Simulation summary

Task: estimate the PBEsol on HSE06 geometries result for a missing Ga atom next to substitutional Mn on the Ga site (VGa–MnGa) in wurtzite GaN [P6$_3$mc] (-3 charge state, spin-2, near-Cs symmetry) (remark: may be spin-contaminated).
Answer: summed spin population Σρ(Ga) 0.16 electrons, summed spin population Σρ(Mn) 3.62 electrons and summed spin population Σρ(N) 0.22 electrons

Task: estimate the RPBE on rescaled r²SCAN geometries result for Cl bound to the Al vacancy in TiAlN$_2$ [I4$_1$/amd] (remark: not checked against measurements; the small cell strains the interstitial, raising its energy; the lone vacancy reconstructs, with one Ti atom moved from its own site to a site of Al).
Answer: log₁₀ c$_v$ for 50% Cl trapping at 100 °C (c$_v$ in vacancies per host atom) -17.8, log₁₀ c$_v$ for 50% Cl trapping at 400 °C (c$_v$ in vacancies per host atom) -9.7 and log₁₀ c$_v$ for 50% Cl trapping at 800 °C (c$_v$ in vacancies per host atom) -5.9

Q: What does HSE06 give for substitutional Sb on the Ga site (SbGa) in monoclinic Ga$_2$O$_3$ (charge +1, spin 1/2, on the Ga site with 6 O at a mean 2.00 Å, about Cs symmetry, nucleus: O with 2 Ga at 1.85 Å and 1 Sb at 2.07 Å, 2.07 Å from the atom with the most spin) (remark: this charge is never the stable one)?
A: The smallest-magnitude principal value of the ¹⁷O hyperfine tensor is -145 MHz, the principal component of A(¹⁷O) with the second-largest magnitude is -145 MHz, the ¹⁷O HFC principal value A$_{ii}$ (greatest in magnitude) is -187 MHz and the core-polarization contribution to the ¹⁷O isotropic hyperfine coupling constant is 8.69 MHz.

Q: What does r²SCAN+rVV10 give for a neutral Si atom on As's site in clean AlAs(110) (1.36 nm² cell) (remark: this method missed its lab check; includes a rearrangement of the surface)?
A: The energy change on moving the atom from the sixth layer to the second layer is -0.24 eV.

Q: What does HSE06 give for Ni on Si's site in Si2N2O [Cmc21] (charge 0, spin 2, about C1 symmetry, nucleus: N with 2 Si at 1.70 Å and 1 Ni at 1.84 Å, 1.84 Å from the atom with the most spin)?
A: The ¹⁴N HFC principal value A$_{ii}$ (lowest in magnitude) is 6.68 MHz, the ¹⁴N A-tensor eigenvalue of intermediate magnitude is 12.6 MHz, the principal ¹⁴N hyperfine coupling constant of largest magnitude is 13.2 MHz and the core contribution to A$_{iso}$(¹⁴N) is -3.76 MHz.

Task: estimate the HSE06 result for substitutional As on the Se site (AsSe) in zinc-blende ZnSe (lowest-energy configuration for each charge state) (remark: not checked against measurements).
Answer: relaxation volume of the defect with charge -1, electron chemical potential at the VBM 0.6 Å^3, Ω$_{rel}$ for q = -1 with E$_F$ at the conduction-band minimum -10.9 Å^3, change in formation energy per unit tensile biaxial strain in the (001) plane for charge state -1 with the Fermi level at the valence band maximum -2 meV/% and strain sensitivity of the charged-state formation energy at the VBM, q = -1, uniaxial tensile stress along [110], signed per unit tensile strain -1 meV/%

Q: What does HSE06 (partly with r²SCAN force constants) + T-matrix and Boltzmann transport give for Fe at an interstitial site (Fe$_\text{i}$) in wurtzite ZnO [P6$_3$mc] (orientation-averaged, defect charge +3, spin moment 5 μ$_B$, neglecting scattering by free electrons and holes) (remark: the same calculation in r2SCAN missed its lab check on dopants that give free carriers; the defect's scattering is probably a little low; leaves out scattering by the defect's spin or reorientation)?
A: The defect density threshold for 10% suppression of κ$_{ph}$ at T = 300 K is 3.3e+18 cm⁻³ and the defect density threshold for 50% suppression of κ$_{ph}$ at T = 300 K is 5.9e+19 cm⁻³.

Task: estimate the HSE06 on r²SCAN geometries result for an O atom (neighbours Zn at 1.86 Å (which has 4 O), In at 2.07 Å (5 O), In at 2.09 Å (5 O); 1.98 Å from the defect) at an O vacancy (charge +2; the missing O was bonded to 2 In, 1 Ga and 1 Zn; nearest metals In at 2.5 Å, Zn at 2.5 Å, In at 2.6 Å, Ga at 3.1 Å and Ga at 3.1 Å) in In-Ga-Zn oxide (amorphous, 3:2:1 metal atomic ratio) (remark: such values missed their lab check; a learned potential made the glass).
Answer: ¹⁷O quadrupole coupling constant (C_Q) 5.34 MHz and EFG tensor asymmetry 0.32

Task: estimate the transition-state theory on rev-vdW-DF2//r²SCAN+rVV10 result for the etch step *NH + HI(g) → I (on 1 Al) + *NH-H (HI splitting its H-I bond) on AlN(10$\bar{1}$0) with all outermost Al and N atoms singly capped by F and H respectively (cell area 0.93 nm²) (remark: not checked against measurements).
Answer: log₁₀ of the barrier-crossing rate (s⁻¹ per free site) from the gas phase at 25 °C and 1 Torr -32.8, log₁₀ of the barrier-crossing rate (s⁻¹ per free site) from the gas phase at 250 °C and 1 Torr -17.8, log₁₀ of the barrier-crossing rate (s⁻¹ per free site) from the gas phase at 600 °C and 1 Torr -9.8, log10(k/s⁻¹) for barrier crossing from the adsorbed state at 25 °C -28.9, log10(k/s⁻¹) for barrier crossing from the adsorbed state at 250 °C -11.6 and log10(k/s⁻¹) for barrier crossing from the adsorbed state at 600 °C -2.4

Task: estimate the r²SCAN on HSE06 geometries result for substitutional N on the O site next to substitutional Li on the Mg site (NO–LiMg) in MgO [Fm$\bar{3}$m] (charge -1, spin 1/2, about C4v symmetry, nucleus: Li with 5 O at 2.04 to 2.17 Å and 1 N at 2.23 Å, part of the defect, 2.23 Å from the atom with the most spin).
Answer: ⁷Li Fermi contact coupling A$_{iso}$ 3.68 MHz, anisotropic ⁷Li hyperfine constant b (A∥ = a + 2b) 3.65 MHz, quadrupole coupling constant χ(⁷Li) -0.02 MHz and integrated spin magnetization in the atom's Voronoi volume 0.033 electrons

Q: What does PBE0-D3(BJ)/SMD//B3LYP-D4 with 12 explicit outer waters give for the aqueous equilibrium [Ce(C2HO4)(H2O)7]²⁺ ⇌ [Ce(C2O4)(H2O)7]⁺ + H⁺ (ligand, in any protonation state: oxalate) (remark: the same calculation in ωB97M-V/SMD missed its lab check; the method's mean absolute error on like measurements is 2.2 log units)?
A: The −log K$_a$ at 25 °C is -0.6.

Task: estimate the PBE0-D3(BJ)//ωB97X-D3(BJ) result for an intermediate of the gas-phase reaction Ru(C2H5)Cp(CO)2 + Si(O)(OSiH3)2 → Ru(OSi(OSiH3)2(CH2CH3))Cp(CO)2 (singlet, in which the incoming O or N is bound to a CO's carbon; second reactant: a molecular model of a silanone, which is an Si=O; surface modeled: silica) (remark: not checked against measurements).
Answer: H − H(separated reactants) at 298 K -134.6 kJ/mol